First-principles data

Compound; Symmetry; Functional; Remark; Result; observed
Ti2W3C2N3; P3m1; PBEsol; -; magnetic moment 0.02 Bohr magnetons per atom; -
CaSiTeO6; P312; PBEsol; -; birefringence Δn (ne − no) -0.187; -
Sc6As2PS3; No. 12; r2SCAN; -; volume per atom 18.9 Å³/atom; -
zinc-blende CdTe; F-43m; DD-RSH-CAM; -; computed minimum vertical band gap 1.730 eV; band gap = 1.45 eV (cubic)
SrC2N2Se2; C2/c; PBEsol; doubtful; electron band mass 1.50 m_0; -
Cd2Sn3O8; No. 12; r2SCAN; -; electron band mass 0.24 m_0; -
Pb3Sn2S3Se2; No. 160; PBEsol; -; "Hill shear modulus 32.25 GPa; Hill Young's modulus EH 81.53 GPa; stiffness matrix element C11 98.32 GPa; stiffness matrix element C12 29.66 GPa; stiffness matrix element C13 44.82 GPa; stiffness matrix element C33 83.19 GPa"; -
Ba3GeS3O2; No. 35; r2SCAN; -; formation enthalpy -2.14 eV per atom; -
CsLiS; No. 187; PBEsol; without LO-TO splitting; highest Γ-point phonon frequency 363 cm^-1; -
CsSiTe3; P-1; LDA; doubtful: it relaxed to a cell whose proportions differ from the given one's by over 8%; electron band mass 0.54 m_0; -
Re3S5Te; No. 8; revTPSS; -; density of states within about 0.4 eV of the Fermi energy 0.493 states/eV per atom; -
CdHg4Te5; I-4m2; Stillinger-Weber (force field); -; volume per atom 33.8 Å³/atom; -